Simulation summary

formula	space group	case	method	remark	result	measured
Li2SrSnSe4	I-42m	-	LAK	doubtful: it includes the strain energy of another functional's geometry	formation energy -1.28 eV/atom	-
La6YSe8	Fm-3m	-	DFT-PBEsol	-	formation energy -2.00 eV/atom	-
In3Al3N5Sb	P3m1	-	DFT (r2SCAN)	-	density of states within about 0.4 eV of the Fermi level 0.093 states/eV per atom	-
Sr2CaI6	C2/m	-	HSE06+D3	-	calculated smallest direct gap 4.891 eV	-
RuGa2	Fddd	under biaxial strain of +1% in the (001) plane, other dimensions fixed	QSGW	-	calculated band gap 0.59 eV	unstrained RuGa2 (Fddd): band gap = 0.42 eV
SrBi2O6	P-31m	+1% uniaxial strain along [11-20]	evGW0@PBEsol	-	calculated band gap 2.81 eV	unstrained SrBi2O6 (P-31m): optical gap = 2.0 eV (diffuse reflectance)
F	I-43m	-	mBEEF	-	electron effective mass 1.94 m_e	-
Ti2Ru8Zn3InGa2	I4/mmm	-	PET-OMat-S (machine-learned potential)	-	formation energy -0.19 eV/atom	-
Sb4TeSe3Cl4	P3m1	-	HSE06+D3	-	density 4.566 g/cm³; mean distance to the nearest neighbour 2.669 Å; lattice constant a 8.136 Å; lattice constant c 6.302 Å; mean distance from the Cl site to its 3 nearest neighbours 2.908 Å	-
Cu2HgGeSe2Te2	C2	-	DFT-PBEsol	-	formation energy -0.13 eV/atom	-
C22H18N4O6S2	P2_1/c	uniaxial strain ε = +0.5% along [100]	r2SCAN+D3(BJ)	doubtful	electron effective mass 5.18 m_e	-
Y2Cr2C3	C2/m	+2% biaxial strain in the (001) plane, other dimensions held	DFT (r2SCAN)	-	mean distance to the nearest neighbour 2.094 Å; shortest distance from C to its first shell of neighbours 1.912 Å; longest distance from C to its first shell of neighbours 1.976 Å	-
YbPd5Al2	I4/mmm	-	DFT (r2SCAN)	-	volume 15.3 Å³/atom	-
Ti5Ir6Al	Immm	-	DFT (r2SCAN)	-	density of states within about 0.4 eV of the Fermi level 0.575 states/eV per atom; shear modulus (Hill average) 107.8 GPa; Young's modulus (Hill average) 282.2 GPa; Poisson's ratio (Hill average) 0.309; longitudinal speed of sound in a polycrystal 5.389 km/s; transverse speed of sound in a polycrystal 2.833 km/s	-
Sr2PdLiAs2	Amm2	-	DFT (r2SCAN)	-	calculated band gap 0.00 eV	-
WMoPd4	P4/mmm	+1.5% shear strain between [001] and [110]	MVS	-	reflectance at 589 nm 64.10 %; refractive index at 589 nm 2.358; extinction coefficient at 589 nm 3.873; refractive index at 193 nm 0.973; extinction coefficient at 193 nm 2.413	-